cubic Hf3 O1 Zr1 (space group Pm-3m, no. 221)
functional: WC
density of states within about 0.4 eV of the Fermi level: 0.777 states/eV per atom